First-principles data

r2SCAN gives a Ga atom (bonded to 4 O; 3.87 Å from the defect) at an O vacancy holding two H (charge +2; as one H on metal and a hydroxyl; the missing O was bonded to 2 In, 1 Ga and 1 Zn; nearest metals Ga at 1.9 Å, Zn at 2.1 Å, In at 2.3 Å, In at 2.5 Å and Zn at 3.3 Å) in amorphous InGaZnO₄ generated with a cooling rate of 3 K/ps (remark: not checked against measurements; a learned potential made the glass; without the cell's charged background, about 0.2 eV higher per unit of positive charge; with the core hole its sign may differ) a Ga 1s binding energy shift in the initial-state approximation, relative to the Ga mean in the pristine film of 0.17 eV and an initial-state chemical shift of the Ga 1s XPS binding energy from the same atom's defect-free value of 0.17 eV.